DFT results

According to r2SCAN+rVV10, polar orthorhombic (Pca21) ZrO2 with Al on 6.25% of the cation sites and H on 3.12% of the anion sites (stress-free, one quasi-random Zr30Al2O62H2 cell) has an effective coordination number of H of 2.9 and a mean bond length of H of 2.049 Å.